DFT results

1. HgLa4Se8Zn [I-4], (001) plane strained biaxially by +2%: PBE hole effective mass (harmonic mean over directions) 0.793 m0, strain energy 4.755 meV atom⁻¹, mean in-plane stress σ∥ (positive = tensile) 1.222 GPa
2. AlAsO3 [R3m], external pressure of 4.5 GPa: PBE hole effective mass (harmonic mean over directions) 1.413 m0
3. ordered WSe1.5S0.5, 2D sheet: PBE hole effective mass (harmonic mean over directions) 0.441 m0
4. Mg3S2Se2Zn [I4/mmm], uniaxially strained by +0.75% along [100]: r2SCAN hole effective mass (harmonic mean over directions) 0.434 m0
5. HfP2S6 [Fdd2]: revPBE hole effective mass (harmonic mean over directions) 1.753 m0
6. AsClLi6O5 [F-43m]: rSCAN (remark: doubtful) hole effective mass (harmonic mean over directions) 2.872 m0
7. InN2Y [I4/mmm]: r2SCAN (remark: doubtful) hole effective mass (harmonic mean over directions) 0.401 m0
8. C10GeSi8Sn [Pm]: GFN1-xTB (tight binding) hole effective mass (harmonic mean over directions) 1.026 m0
9. Cr2MgO8Zn [P2]: PBE (remark: doubtful) hole effective mass (harmonic mean over directions) 1.039 m0
10. rutile O2Ti, (110) plane strained biaxially by -1.2%: PBEsol hole effective mass (harmonic mean over directions) 3.830 m0; vs experiment: unstrained O2Ti (anatase, I41/amd): hole mass = 0.8 m_e
11. C4Si3Ti [P3m1]: PBEsol hole effective mass (harmonic mean over directions) 0.601 m0
12. GeN4Si2 [Cc], (001) plane strained biaxially by -2%: PBEsol (remark: doubtful) hole effective mass (harmonic mean over directions) 1.283 m0, strain energy 14.22 meV atom⁻¹
13. LuScTa2O8 [P2], +2.25% uniaxial strain along [001], other dimensions held: PBE hole effective mass (harmonic mean over directions) 2.422 m0, strain energy 5.001 meV atom⁻¹, uniaxial stress (+ tensile, − compressive) 6.135 GPa
14. NaLaTi2O6 [P4/mmm]: r2SCAN (remark: doubtful) hole effective mass (harmonic mean over directions) 1.174 m0
15. ScAlO3 [R32]: LDA (remark: doubtful) hole effective mass (harmonic mean over directions) 1.756 m0
16. HfO6Ti2 [C222]: PBE (remark: doubtful) hole effective mass (harmonic mean over directions) 1.786 m0
17. GeS2Se2Si [C2], uniaxial strain ∥ [001]: +1%, transverse dimensions constant: PBEsol hole effective mass (harmonic mean over directions) 1.052 m0, strain energy 0.375 meV atom⁻¹, uniaxial stress (+ tensile, − compressive) 0.473 GPa
18. Ge6Si5Sn [Pm]: LDA hole effective mass (harmonic mean over directions) 0.126 m0
19. ordered Ge0.4Si0.6 [Cm], (010) plane strained biaxially by -1%: PBEsol (remark: doubtful: the gap is so narrow that the bands may be inverted) hole effective mass (harmonic mean over directions) 0.169 m0
20. HgBr [I4/mmm], +3.38% shear strain between [110] and [001]: rev-vdW-DF2 hole effective mass (harmonic mean over directions) 0.713 m0, strain energy 0.893 meV atom⁻¹, shear stress 0.277 GPa
21. Sc2BiSbSe4Te2, sheet, -1% biaxial strain in its plane: r2SCAN hole effective mass (harmonic mean over directions) 0.415 m0
22. In3GaSe4, sheet: GLLB-SC (remark: doubtful) hole effective mass (harmonic mean over directions) 6.584 m0
23. HfO9Pb3Sn2 [Cmmm]: r2SCAN (remark: doubtful) hole effective mass (harmonic mean over directions) 1.600 m0
24. ordered Mo0.75W0.25Te2 [Imm2]: PBE (remark: doubtful) hole effective mass (harmonic mean over directions) 1.245 m0
25. GeO6Si2 [C2], -4.5% biaxial (001) strain at constant perpendicular cell length: PBE+D3 (remark: doubtful) hole effective mass (harmonic mean over directions) 2.529 m0
26. GeN8Si4Sn [Pm], (001) plane strained biaxially by -3%: PBE (remark: doubtful) hole effective mass (harmonic mean over directions) 1.742 m0, strain energy 23.05 meV atom⁻¹
27. hawleyite (CdS), (110) plane strained biaxially by +1.5%: PBEsol hole effective mass (harmonic mean over directions) 0.266 m0, strain energy 2.779 meV atom⁻¹, mean in-plane stress σ∥ (positive = tensile) 1.366 GPa; vs experiment: unstrained CdS (phase not stated): hole mass = 0.8 m_e (weighted average)
28. Al2In3N7Sc2 [R3m], uniaxially strained by +0.5% along [0001]: PBEsol hole effective mass (harmonic mean over directions) 0.584 m0, strain energy 0.301 meV atom⁻¹, uniaxial stress (+ tensile, − compressive) 1.918 GPa
29. Cs2HgSe [Pm-3m]: PBE (remark: doubtful) hole effective mass (harmonic mean over directions) 1.736 m0
30. AlAs2B3N2 [Pmm2]: r2SCAN hole effective mass (harmonic mean over directions) 0.360 m0
31. InN6Sc5 [Cm]: rSCAN hole effective mass (harmonic mean over directions) 0.456 m0
32. Ge2InNbO6 [Amm2]: AM05 hole effective mass (harmonic mean over directions) 0.985 m0